Calculated properties

* HoTl(110) (Pm$\bar{3}$m) deposited on SnO$_2$(100) (P4$_2$/mnm): r2SCAN+rVV10 (remark: this method failed a lab check: work of separation) work of separation 2.95 J m⁻²
* AuAl$_2$/ZnO(10$\bar{1}$0) metal-semiconductor junction: r2SCAN with HSE06 band edges (remark: this method failed its lab check) Schottky barrier to the conduction band -0.35 eV, Schottky barrier to the valence band 2.84 eV
* a-SiO$_2$/largely crystalline HfO$_2$ stack with a dipole layer of 50% Dy/50% P oxide: r2SCAN meta-GGA (remark: a learned potential made the glass) ΔVt -0.204 V, increase in total thickness (Δd) 3.204 angstrom, excess energy per cation over the crystalline oxide -0.673 eV
* ErSi/diamond(001) metal-semiconductor junction: r2SCAN meta-GGA interface energy per unit area 4.11 J m⁻²
* I-42d AgInS2(110) on P-4m2 AlInP2(100) [zincblende (110)]: r2SCAN+rVV10 with dielectric-dependent hybrid r2SCAN band edges (remark: not checked against measurements) VBO (AgInS$_2$ − AlInP$_2$) -0.49 eV, CBO (AgInS$_2$ − AlInP$_2$) -1.11 eV
* Sn$_3$Ni electrode on amorphous HfO$_2$: r2SCAN meta-GGA (remark: a learned potential made the glass; this method failed a lab check: effective work function on HfO₂) metal gate effective work function 4.216 eV
* Bi(0001)/MgO(001) stack: r2SCAN+rVV10 (remark: this method failed a lab check: a work of adhesion's change between two substrates) work of separation 0.33 J m⁻², adhesion energy W$_{ad}$ (capped at twice the metal's surface energy) 0.33 J m⁻², angle of contact 87 degrees; vs expt.: Bi on MgO: work of adhesion = 0.052 J/m² (single crystal, (111) face, 873 K, liquid metal, from contact angle)
* YC$_2$/β-Ga$_2$O$_3$(001) metal-semiconductor junction: r2SCAN meta-GGA interface energy per unit area -2.99 J m⁻²
* Pt$_3$Ga/AlN(000$\bar{1}$) metal-semiconductor junction: r2SCAN meta-GGA interface energy per unit area 1.52 J m⁻²
* Mo$_3$Lu electrode on amorphous SiO$_2$: r2SCAN with HSE06 band edges (remark: a learned potential made the glass; doubtful) Schottky barrier to the valence band 5.698 eV
* KErS$_2$(10$\bar{1}$4) (R$\bar{3}$m) deposited on AgIn$_5$Se$_8$(001) (P$\bar{4}$2m): r2SCAN+rVV10 with HSE06 band edges (remark: 4f levels left out) VBO (KErS$_2$ − AgIn$_5$Se$_8$) 0.22 eV, CBO (KErS$_2$ − AgIn$_5$Se$_8$) 2.23 eV
* substitutional Pt on the Ni site at the NiSi(212)/Si(001) interface, 1.69×10¹⁴ cm⁻²: HSE06 hybrid DFT (remark: the contact is strongly strained; an idealized interface; the same calculation in r2SCAN failed its lab check) segregation energy E$_{seg}$ from the NiSi interior -0.21 eV
* crystalline ScZrN2 on amorphous Al2O3 with 2 O/nm² between them: r2SCAN meta-GGA (remark: a learned potential made the glass; this method failed its lab check) metal gate effective work function 4.296 eV
* P63/mmc Mo2GaC(0001) on P6222 NbSi2(0001): r2SCAN+rVV10 work of separation 5.03 J m⁻², shortest interatomic distance across the interface 2.48 angstrom, contact potential 0.53 eV
* HfH$_2$(101) (I4/mmm) deposited on ZnIn$_2$Se$_4$(001) (I$\bar{4}$): r2SCAN+rVV10 (remark: this method failed a lab check: work of separation) work of separation 1.26 J m⁻²
* NaCl(100) (Fm$\bar{3}$m) deposited on MgSe(100) (Fm$\bar{3}$m): r2SCAN+rVV10 work of separation 0.65 J m⁻², shortest interatomic distance across the interface 2.79 angstrom, interfacial dipole -1.53 eV
* TiAl/AlGaN$_2$(000$\bar{1}$) metal-semiconductor junction: r2SCAN with HSE06 band edges (remark: this method failed its lab check) Schottky barrier to the conduction band 1.08 eV, Schottky barrier to the valence band 3.10 eV
* SiGe (Ge content 71.875%)/SiGe (Ge content 21.875%) heterojunction on Si$_{0.5}$Ge$_{0.5}$(001): HSE06+SOC CBO (Si$_{0.78125}$Ge$_{0.21875}$ − Si$_{0.28125}$Ge$_{0.71875}$) -0.392 eV, VBO (Si$_{0.28125}$Ge$_{0.71875}$ − Si$_{0.78125}$Ge$_{0.21875}$) 0.392 eV, theoretical band gap E$_g$ of Si$_{0.28125}$Ge$_{0.71875}$ 0.870 eV, theoretical band gap E$_g$ of Si$_{0.78125}$Ge$_{0.21875}$ 0.870 eV
* Ti$_5$Si$_3$(10$\bar{1}$0) (P6$_3$/mcm) contact to ZnTe(110) (F$\bar{4}$3m): r2SCAN+rVV10 with HSE06 band edges (remark: this method failed a lab check: a barrier's change between two metals on one substrate) Schottky barrier to the conduction band 1.03 eV, Schottky barrier to the valence band 1.01 eV
* P42/nmc HfO2(001) on Fm-3m KH(100): r2SCAN+rVV10 with HSE06 band edges VBO (HfO$_2$ − KH) -1.22 eV, CBO (HfO$_2$ − KH) 0.58 eV
* F-43m AgI(110) on Fd-3m La2Hf2O7(110): r2SCAN+rVV10 work of separation 0.46 J m⁻², shortest interatomic distance across the interface 2.23 angstrom, interfacial dipole 1.06 eV
* LiO(11$\bar{2}$0) (P6$_3$/mmc) deposited on Te(10$\bar{1}$0) (P3$_1$21): r2SCAN+rVV10 work of separation 0.37 J m⁻², shortest interatomic distance across the interface 2.77 angstrom, interfacial dipole -0.46 eV
* crystalline Hf$_3$Cd electrode on amorphous Al$_2$O$_3$, with 7 interfacial O atoms per nm²: r2SCAN meta-GGA (remark: a learned potential made the glass) workfunction of the detached gate metal 3.910 eV, unrelaxed work of adhesion 2.633 J m⁻²
* RuAl(110) on ZrO2(001) (tetragonal zirconia structure): r2SCAN+rVV10 vertical distance across the interface 1.64 angstrom
* Hf in place of Si at the interface of SiO2 on Si(111), abrupt model, 0.49×10¹⁴ per cm²: r2SCAN meta-GGA (remark: a nearly equal site gives another shift; an idealized interface; this method failed its lab check) ΔE$_{seg}$ (bulk Si → interface) -4.24 eV, electron potential energy step due to the dopant, SiO$_2$ side minus Si side -0.09 eV
* NiAl(110)/V-terminated V$_2$AlC(0001) stack: r2SCAN+rVV10 work of separation 4.44 J m⁻², adhesion energy W$_{ad}$ (capped at twice the metal's surface energy) 4.00 J m⁻², angle of contact 0 degrees, vertical distance across the interface 2.14 angstrom
* LaB6 on InGaP2(110): r2SCAN with HSE06 band edges (remark: this method failed its lab check) Schottky barrier to the conduction band 0.58 eV, Schottky barrier to the valence band 1.15 eV
* LiZn(100) (Fd$\bar{3}$m) deposited on BaSiF$_6$(10$\bar{1}$0) (R$\bar{3}$m): r2SCAN+rVV10 shortest interatomic distance across the interface 1.86 angstrom, interfacial dipole 0.67 eV
* Sn in place of Si at the interface of C49-TiSi2(021) on Si(110), 1.19×10¹⁴ per cm²: HSE06 hybrid DFT (remark: the contact is strongly strained; an idealized interface; the same calculation in r2SCAN failed its lab check) ΔE$_{seg}$ (bulk Si → interface) -0.64 eV, E$_{seg}$ (bulk C49-TiSi$_2$ → interface) -1.12 eV, E$_{seg}$(from bulk Si) − E$_{seg}$(from bulk C49-TiSi$_2$) 0.48 eV
* HfO$_2$(010) (Pbca) deposited on PrN(100) (Fm$\bar{3}$m): r2SCAN+rVV10 work of separation 1.92 J m⁻², shortest interatomic distance across the interface 2.17 angstrom, interfacial dipole 3.02 eV
* amorphous Ti$_{0.6}$Al$_{0.4}$O$_{1.8}$/GaN interface: dielectric-dependent PBE0 (remark: a learned potential made the glass) theoretical gate dielectric bandgap 5.345 eV
* LaGa$_2$(10$\bar{1}$1) (P6/mmm) deposited on BaNbO$_3$(110) (Pm$\bar{3}$m): r2SCAN+rVV10 work of separation 1.64 J m⁻², shortest interatomic distance across the interface 2.29 angstrom, contact potential 0.60 eV